{"formula": "a-InGaZnO4 at a low density of 5.53 g/cm³", "case": "O atom (bonded to 2 In, 1 Ga and 1 Zn at 1.81 to 2.37 Å), undefected host, quenched structure no. 8", "xc": "r2SCAN", "remark": "such values missed their lab check; a learned potential made the glass", "¹⁷O quadrupole coupling constant (C_Q) [MHz]": 2.64, "ηQ": 0.85}